{"compound": "paraelectric lithium metaniobate", "space_group": "R-3c", "system": "under 3 GPa", "method": "HSE06@PBE", "theoretical electronic band gap [eV]": 4.59, "measured": "LiNbO3 (R3c) at ambient pressure: optical gap 3.68 eV (direct, stoichiometric composition)"}
{"compound": "cadmium hafnate", "space_group": "C2/m", "method": "LDA", "theoretical electronic band gap [eV]": 2.42}
{"compound": "TiSSe", "space_group": "P3m1", "method": "PBE+D3(BJ)", "bulk modulus B0 [GPa]": 42}
{"compound": "In4PAs2Sb", "space_group": "Amm2", "method": "vdW-DF2", "theoretical electronic band gap [eV]": 0.00}
{"compound": "Al2PtTi3Hf3", "space_group": "Amm2", "method": "RPBE", "density of states at the Fermi level [states/eV per atom]": 0.959}
{"compound": "MnS", "space_group": "P63/mmc", "system": "at 2 GPa", "method": "PBE", "magnetic moment [μB per atom]": 1.05}
{"compound": "ReSSe", "space_group": "R3m", "system": "on the lattice of HfSSe", "method": "rev-vdW-DF2", "c13 [GPa]": -4.60, "c33 [GPa]": 1.79, "c44 [GPa]": 9.89, "ν (Hill average)": 0.280}
{"compound": "SnMg2S3", "space_group": "Immm", "method": "PBE", "volume [Å3/atom]": 20.5}